With r2SCAN, we obtain for tetragonal MgHfPd (P4/nmm) a wavelength at the reflectance minimum of 680 nm and a reflectance at the dip minimum of 51 %. Calculations on tetragonal DyCuSb₂ (P4/nmm) with r2SCAN yield a wavelength at the reflectance minimum of 470 nm and a reflectance at the dip minimum of 46 %. With r2SCAN, we obtain for SmRuGe (P4/nmm) a wavelength at the reflectance minimum of 410 nm and a reflectance at the dip minimum of 37 %. Calculations on orthorhombic YScPt₂ (Amm2) with r2SCAN yield a wavelength at the reflectance minimum of 700 nm and a reflectance at the dip minimum of 44 %. Calculations on hexagonal LuAuAl (P6̄2m) with r2SCAN yield a wavelength at the reflectance minimum of 460 nm and a reflectance at the dip minimum of 47 %. With r2SCAN, we obtain for orthorhombic La₃Pt₄Ga₄ (Immm) a wavelength at the reflectance minimum of 480 nm and a reflectance at the dip minimum of 45 %. Calculations on tetragonal SrRu₂AsP (I4mm) with r2SCAN yield a wavelength at the reflectance minimum of 570 nm and a reflectance at the dip minimum of 40 %. Calculations on AgCu3S3 (R-3) with r2SCAN yield a wavelength at the reflectance minimum of 610 nm and a reflectance at the dip minimum of 6 %. Calculations on trigonal Ca₂In₆Sn (P3̄m1) with r2SCAN yield a wavelength at the reflectance minimum of 520 nm and a reflectance at the dip minimum of 67 %. With r2SCAN, we obtain for Zr2TaC3 (I4/mmm) a wavelength at the reflectance minimum of 720 nm and a reflectance at the dip minimum of 30 %. Calculations on orthorhombic Sc₆Pd₅Al (Cmmm) with r2SCAN yield a wavelength at the reflectance minimum of 420 nm and a reflectance at the dip minimum of 29 %. Calculations on MgTi2Pt2 (P4/mbm) with r2SCAN yield a wavelength at the reflectance minimum of 400 nm and a reflectance at the dip minimum of 41 %. With r2SCAN, we obtain for tetragonal Ca₂MgPd₄Ge₃ (P4̄m2) a wavelength at the reflectance minimum of 400 nm and a reflectance at the dip minimum of 33 %. With r2SCAN, we obtain for cubic Mg₂PdAu (Fm3̄m) a wavelength at the reflectance minimum of 560 nm and a reflectance at the dip minimum of 61 %. With r2SCAN, we obtain for orthorhombic Ba₅CaMg₆ (Immm) a wavelength at the reflectance minimum of 740 nm and a reflectance at the dip minimum of 49 %. With r2SCAN, we obtain for full-Heusler Fe₂TiSn a wavelength at the reflectance minimum of 560 nm and a reflectance at the dip minimum of 43 %. With r2SCAN, we obtain for TiCr4Al (F-43m) a wavelength at the reflectance minimum of 430 nm and a reflectance at the dip minimum of 55 %. Calculations on trigonal Ba₃Pt₄In₂Ga₂ (P3̄m1) with r2SCAN yield a wavelength at the reflectance minimum of 420 nm and a reflectance at the dip minimum of 40 %. With r2SCAN, we obtain for CaAu4Zn2Ga (R-3m) a wavelength at the reflectance minimum of 520 nm and a reflectance at the dip minimum of 66 %. With r2SCAN, we obtain for NbSn2 (P6222) a wavelength at the reflectance minimum of 400 nm and a reflectance at the dip minimum of 48 %. Calculations on rhombohedral Y₈C₃Se₄S (R3̄m) with r2SCAN yield a wavelength at the reflectance minimum of 420 nm and a reflectance at the dip minimum of 21 %. With r2SCAN, we obtain for tetragonal La₂NiAl₁₀ (I4/mmm) a wavelength at the reflectance minimum of 440 nm and a reflectance at the dip minimum of 57 %. Calculations on VFePdPt (I-4m2) with r2SCAN yield a wavelength at the reflectance minimum of 480 nm and a reflectance at the dip minimum of 56 %. With r2SCAN, we obtain for tetragonal HfCuAl₅ (P4/mmm) a wavelength at the reflectance minimum of 560 nm and a reflectance at the dip minimum of 54 %.